According to DFT-HSE06, a missing Si atom (v_Si) in hafnium silicate (HfSiO4) (I41/amd, No. 141) (remark: v_Si(-4) may not be converged; v_Si can rearrange into a lower defect) has a total magnetic moment in charge state -4 of 0 μB.